First-principles data

Q: What does TASK give for alpha-Li3N (under biaxial strain of +0.5% in the (0001) plane)?
A: The calculated min. direct gap is 2.068 eV.

Task: estimate the r2SCANh result for tetragonal Pb2OSe (P-4m2, tetragonal).
Answer: calculated min. direct gap 0.737 eV

Q: What does GW (G₀W₀@PBE) give for orthorhombic SnTeO4 (Cmmm, orthorhombic) (at 10 GPa)?
A: The calculated min. direct gap is 2.762 eV.

Q: What does optB88-vdW give for monoclinic Mg3CdGe4O8 (Pm, monoclinic)?
A: The calculated min. direct gap is 1.354 eV.